First-principles data

According to r²SCAN, CaF2 (Fm-3m) has a bulk modulus K of 90 GPa. Experimentally, it has a bulk modulus of 82.74 GPa.
According to r2SCAN+rVV10, the thallium titanium fluoride Tl2TiF6 (P-3m1) has a bulk modulus K of 40 GPa.
At the r²SCAN level, WOs (P4/mmm) shows a bulk modulus K of 366 GPa.
At the GGA-PBE level, the tungsten molybdenum boride WMo2B3 (Cmcm) shows a bulk modulus K of 320 GPa.
At the r²SCAN level, the gadolinium aluminum silicide Gd2AlSi2 (Immm) shows a bulk modulus K of 88 GPa.
According to r²SCAN, ScCu4In (F-43m) has a bulk modulus K of 128 GPa.
According to r²SCAN, Fe3C-type Pt3Si has a bulk modulus K of 221 GPa.
According to r²SCAN, the strontium palladium arsenide SrPdAs (P63/mmc) has a bulk modulus K of 71 GPa.
At the r2SCAN+rVV10 level, LuAuSn (F-43m) shows a bulk modulus K of 100 GPa.
At the GGA-PBE level, the barium magnesium silicide BaMg4Si3 (P4/mmm) shows a bulk modulus K of 52 GPa.
At the GGA-PBE level, Na2H(OH) (Pnma) shows a bulk modulus K of 21 GPa.
At the r2SCAN+U level, NiCrO4 (Cmcm) shows a bulk modulus K of 85 GPa.
According to r²SCAN, Sc3BN (Cmcm) has a bulk modulus K of 125 GPa.
At the GGA-PBE level, cubic dititanium carbide shows a bulk modulus K of 140 GPa.
At the r²SCAN level, NiSi2P3 (Imm2) shows a bulk modulus K of 116 GPa.
According to r²SCAN, Zr2NiGa8 (P4/mmm) has a bulk modulus K of 109 GPa.
According to r²SCAN, Si4ON4 (Pmm2) has a bulk modulus K of 195 GPa.
At the r2SCAN+rVV10 level, aluminum arsenite (AlAsO3) (P6322) shows a bulk modulus K of 57 GPa.
At the GGA-PBE level, Ti4ON3 (Pm-3m) shows a bulk modulus K of 265 GPa.
According to r²SCAN, intermetallic Ni2ZnAl2 (P-3m1) has a bulk modulus K of 141 GPa.
According to GGA-PBE, the lanthanum iridium silicide La2Ir3Si2 (Cmcm) has a bulk modulus K of 138 GPa.
According to r²SCAN, intermetallic TbAuBi (P63mc) has a bulk modulus K of 64 GPa.
According to r²SCAN, the titanium nickel aluminum silicide Ti3Ni3AlSi2 (P-62m) has a bulk modulus K of 169 GPa.
According to r2SCAN+rVV10, the copper gallium tin selenide CuGaSnSe4 (I-4) has a bulk modulus K of 43 GPa.